Calculated properties

formula & case & method & remark & result \\
\hline
Si (Fd-3m) with In on 1.56% of the Si sites (7.7×10²⁰ cm⁻³) & periodic array of neutral dopants, at the undoped r2SCAN lattice, no spin-orbit coupling & LAK on r²SCAN geometries & the same calculation in HSE06 missed its lab check & calculated shift in band-gap energy when the undoped host is given as many holes, balanced by a uniform negative background charge 0.016 eV; optical effective mass of the undoped host with the same number of holes in a jellium background 0.382 m₀; unscreened intraband plasma energy ħω_p of the undoped host cell charged with an equal number of holes in jellium 1.67 eV \\
bulk InAs (F-43m) in which 3.7% of the indium sites are occupied by germanium (impurity density 6.6×10²⁰ cm⁻³) & neutral dopant repeated periodically, cell clamped at the dopant-free r2SCAN+rVV10 lattice, SO coupling ignored & HSE06 on r²SCAN geometries & this method missed its lab check & calculated bandgap shift of the undoped host with the same number of added electrons and a uniform compensating background -0.038 eV \\
2H-WSe2 (P63/mmc) with Ta on 2% of the W sites (3.2×10²⁰ cm⁻³) & bulk layered crystal, periodic array of neutral dopants, at the undoped r2SCAN+rVV10 lattice, no spin-orbit coupling & r²SCAN on r²SCAN+rVV10 geometries & the same calculation in HSE06 missed its lab check & calculated shift in band-gap energy when the undoped host is given as many holes, balanced by a uniform negative background charge 0.005 eV \\
3C-SiC (space group F-43m) doped with 1.5×10²¹ cm⁻³ Ga occupying 3.12% of the Si sites & neutral dopants arranged periodically, fixed undoped r2SCAN cell, without spin-orbit interaction & TASK on r²SCAN geometries & the same calculation in HSE06 missed its lab check & calculated shift in band-gap energy when the undoped host is given as many holes, balanced by a uniform negative background charge 0.041 eV; optical effective mass of the undoped host with the same number of holes in a jellium background 0.678 m₀; unscreened intraband plasma energy ħω_p of the undoped host cell charged with an equal number of holes in jellium 1.75 eV \\
GaN in the P63mc structure containing 9.2×10²⁰ oxygen impurities per cubic centimeter on 2.08% of the nitrogen lattice positions & neutral dopants arranged periodically, fixed undoped r2SCAN cell, without spin-orbit interaction & r²SCAN & the same calculation in HSE06 missed its lab check & calculated bandgap shift of the undoped host with the same number of added electrons and a uniform compensating background -0.017 eV; increase in the absorption threshold energy on adding the same number of electrons to the undoped host in jellium 1.316 eV; Drude effective mass of the pure host with as many conduction electrons on a homogeneous positive background 0.419 m₀; unscreened Drude plasma energy with the dopants replaced by jellium at the same free-electron density 1.73 eV \\
Ge (Fd-3m) with Tl on 1.56% of the Ge sites (6.8×10²⁰ cm⁻³) & periodic array of neutral dopants, at the undoped r2SCAN lattice, no spin-orbit coupling, conduction band edge taken at L & TASK on r²SCAN geometries & the same calculation in HSE06 missed its lab check; the band edge that is followed isn't the host's outermost in this method & calculated shift in band-gap energy when the undoped host is given as many holes, balanced by a uniform negative background charge 0.008 eV \\
heavily boron-doped 4H-SiC (P6_3mc) with 1.56% silicon-site substitution (7.6×10²⁰ cm⁻³) & neutral dopant in a periodic supercell, hexagonal site with 4 C neighbors, undoped r2SCAN lattice parameters, 3m site symmetry, without SOC & TASK on r²SCAN geometries & the same calculation in HSE06 missed its lab check; another form is close in energy, and other methods may prefer it & calculated shift in band-gap energy when the undoped host is given as many holes, balanced by a uniform negative background charge 0.020 eV; optical effective mass of the undoped host with the same number of holes in a jellium background 1.05 m₀; unscreened intraband plasma energy ħω_p of the undoped host cell charged with an equal number of holes in jellium 0.998 eV \\
tantalum-doped R3m InGaZnO$_4$ with a dopant concentration of 1.4×10²¹ cm⁻³ (11.1% of the gallium sites) & non-SOC calculation, crystal with distinct Ga and Zn layers, ordered array of charge-neutral dopants, undoped lattice constants from r2SCAN & HSE06 on r²SCAN geometries & this method missed its lab check & calculated bandgap shift of the undoped host with the same number of added electrons and a uniform compensating background -0.200 eV; increase in the absorption threshold energy on adding the same number of electrons to the undoped host in jellium 1.808 eV; Drude effective mass of the pure host with as many conduction electrons on a homogeneous positive background 0.593 m₀; unscreened Drude plasma energy with the dopants replaced by jellium at the same free-electron density 2.52 eV \\